{"compound": "NaSnBr3", "space_group": "#173", "method": "r2SCAN+rVV10", "highest piezoelectric coupling k² for thickness-longitudinal vibration [%]": 47.6, "d_33,max [pC/N]": 79.2, "piezoelectric coefficient e_33 along the direction of its maximum [C/m²]": 1.90, "largest transverse piezoelectric stress coefficient e31,f of a film clamped in plane [C/m²]": 0.94, "largest g_33 over all crystal orientations [mV m/N]": 176.3, "largest ratio of the squared effective piezoelectric coefficient e31,f to the absolute permittivity [GPa]": 3.1}